Calculated properties

[RPBE//r²SCAN+rVV10] hydroxylated wurtzite ZnO(0001) with 5.6 bridging OH per nm², after replacing 3.7 OH per nm² by F, reaction OH(surface) + 1/2 F2(g) → F(surface) + 1/2 O2(g) + 1/2 H2(g), surface unit cell of 1.08 nm² (remark: not checked against measurements; the polar slab has an unscreened field): mean reaction energy (from zero up to this coverage) = -0.81 eV
[r²SCAN+rVV10] C54 TiSi2(001) / one sheet of graphene / C54 TiSi2(001) junction, listed from the bottom up, matched at 1:4:1 surface cells, strained by up to 1.8%, each crystal's close-packed rows turned from the last one's by 29° then 29°, with a the shortest axis and c the longest, taking the sheet's zigzag rows (remark: the same calculation in r2SCAN missed its lab check; an idealized interface; it has moments that may be an artifact): work of adhesion (between the graphene and the upper TiSi2) = 0.49 J/m²